Q: What does r2SCAN on HSE06 geometries give for Mn replacing Al in wurtzite AlN (charge -1, spin 5/2, about C3v symmetry, nucleus: Al with 4 N at 1.84 to 1.91 Å, 3.08 Å from the atom with the most spin, mean of 3 alike) (remark: the isotropic part lacks core polarization)?
A: The isotropic hyperfine parameter a for ²⁷Al is 2.12 MHz and the ²⁷Al dipolar hyperfine coupling b (A∥ = a_iso + 2b) is 0.58 MHz.

Q: What does PBEsol on HSE06 geometries give for a pair made of F replacing O and Ca replacing Al in α-Al2O3 (charge +1, spin 1/2, about C1 symmetry, nucleus: Al with 6 O at 1.80 to 2.03 Å, 2.0 Å from the atom with the most spin) (remark: the isotropic part lacks core polarization)?
A: The isotropic hyperfine parameter a for ²⁷Al is -11.5 MHz and the ²⁷Al dipolar hyperfine coupling b (A∥ = a_iso + 2b) is -0.57 MHz.